At the one-shot HSE06 on r²SCAN+rVV10 orbitals and geometries level, a slab model of the tetragonal ZrO$_{2}$ (110) surface (P42/nmc, free-standing, 12 cation layers) (indexed on a 3.6 × 3.6 × 5.2 Å cell, bare) (remark: not checked against measurements; it may have no barrier to the lower form; only metastable) shows a surface energy γ (mean of both faces) of 1.60 J/m^2 and an energy measured from that of the bulk P21/c monoclinic structure of 316.3 meV per cation. According to PBEsol on r²SCAN+rVV10 geometries, an M-phase (P21/c) Hf$_{0.5}$Zr$_{0.5}$O$_{2}$ (010) film with 6 layers of metal ions and vacuum on both sides (Hf and Zr in alternate planes, with 1 × (O added as a peroxide) on each face per 27 Å² cell) (remark: not checked against measurements) has a surface energy γ (mean of both faces, relative to the crystal and free O2 at 0 K) of 1.27 J/m^2, a relative energy (references: bulk monoclinic P21/c and free O$_{2}$, 0 K) of 350.8 meV per cation, a chemisorption energy per O from O$_{2}$ as a peroxo species on the bare film (negative when favoured) of -0.209 eV and a magnitude of the vacuum potential step across the slab of 0.01 eV. According to r²SCAN+rVV10, a freestanding HfO$_{2}$ membrane with (110) faces and 8 cation layers, derived from the polar oIII polymorph (Pca2_1) (polar axis c, with 3 HF taken up on each face per 36 Å² cell) (remark: not checked against measurements) has a surface energy γ (mean of both faces, relative to the crystal and free HF at 0 K) of -0.96 J/m^2, a relative energy (references: bulk monoclinic P21/c and free HF, 0 K) of -228.5 meV per cation, a ΔE$_{bulk}$ of the parent phase relative to the m-phase (P21/c) of 44.8 meV per cation and an average adsorption energy E$_{ads}$ per HF molecule, referenced to the clean slab (negative if favourable) of -2.303 eV.